r2SCAN run on rhombohedral La3MgNi8 (R3m) finished: mean interband ε″ (800–2500 nm) = 51
r2SCAN run on BeS (P63mc) finished: hole eff. mass (ab plane) = 1.1 m0, c-axis hole effective mass = 1.5 m0
r²SCAN+U run on monoclinic CoP2O6 (C2/c) finished: m* of holes at 11° from the c-axis = 39 m0, hole mass along the b-axis = 49 m0
r2SCAN run on orthorhombic Pd2Se3 (Pbcn) finished: ΔHf = -0.29 eV per atom
r2SCAN run on orthorhombic HfMo5 (Cmmm) finished: ρλ figure of merit along the worst transport axis = 8.42 ×10⁻¹⁶ Ω m²
r2SCAN run on triclinic CsC2N7O6 (P-1) finished: hole effective mass mh* at 5° from [010] = 15 m0, hole effective mass at 7° from the a axis = 27 m0
r2SCAN run on orthorhombic RbNpNbO6 (Imma) finished: total magnetic moment per atom = 0.00 μ_B/atom
r2SCAN run on beta-Ag2Te (P21/c) finished: Ag 4d projected DOS at the Fermi level (states/eV per Ag atom) = 0.004, Te 5s projected DOS at the Fermi level (states/eV per Te atom) = 0.00, Te 5p projected DOS at the Fermi level (states/eV per Te atom) = 0.029